Calculated properties

Pb2Fe5O9 in C2/m, #12 by r2SCAN+U => largest atomic moment 3.93 μB, magnetisation 0.00 T, lead of parallel spins over the best other order -157 meV per magnetic atom